First-principles data

PBEsol ΔSCF on r²SCAN+rVV10 geometries gives a surface Ta atom (bonded to 5 N, and to 2 C of the adsorbate; 0.6 Å below the adsorbate-free surface's top heavy atom) beside intact adsorbed MgCp2 on bare cubic TaN(100), distorted (coverage 0.65 per nm²) (remark: its lab check passed, but had no case like this; the thin slab distorts; the surface is metastable, as it has a lower form; partly dissociated, with a bond stretched by over 18%; the slab is probably too thin, so it may be 0.4 eV off; its calibration, in a metal, may not carry over) a Ta 4f7/2 core-level binding energy (CLBE, Fermi-level reference, aligned to one measured peak) of 23.76 eV.
TASK on r²SCAN+rVV10 geometries gives a short-circuited Ru(0001)/wurtzite AlN(0001)/Ru(0001) capacitor (8 cation planes thick, hcp Ru strained to fit the film, abrupt single-domain model, with 1 N added for each outermost cation at its top interface) (remark: not checked against measurements; such voltages were far off in lab checks, mostly with the wrong sign) a built-in voltage V$_{bi}$ (top minus bottom electron barrier, D = 0) of 0.15 V.
DD-RSH-CAM predicts that Sc$_{\mathrm{Li}}$ in ferroelectric lithium niobate (remark: less sure for a partly filled d or f shell) has a double donor level (2+/1+) above E$_{v}$ of 5.15 eV and a double donor level (2+/1+) below E$_{c}$ of 1.04 eV.
DFT-PBEsol predicts that diffusion of the interstitial N along the coincidence interface of RuAl(110) with Ta-terminated WC-type TaN(0001) (6:10 lattice match, 24.7° rotation, strains of 1.6% and -0.5% in TaN) (remark: the same calculation in r2SCAN missed its lab check; an idealized interface) has a defect segregation energy with respect to bulk RuAl (negative = bound) of -1.63 eV.